DFT results

Compound & Symmetry & Case & Functional & Remark & Result \\
\hline
TcF2Cl2 & Cmmm & neutral Cl-on-Tc antisite, 30-atom cell, from the pure elements & PET-OMat-S (machine-learned potential) & doubtful: it includes the strain energy of another functional's geometry & defect formation energy 5.36 eV \\
ScAuAl & P-62c & - & r2SCAN & - & V/N 18.4 A^3/atom \\
TaWCo6 & Pmm2 & - & HSE06 & - & magnetic moment per atom 0.84 μB per atom \\
CaRu4Sn6 & I-42m & substitutional Al on the Sn site (Al_Sn) (site 1 of 2), 1 out of 18 & r2SCAN & - & lattice constant a 6.850 angstrom; lattice parameter c 9.864 angstrom; avg. dopant–NN distance (4 neighbors) 2.637 angstrom; relative change in volume per atom -0.860 % \\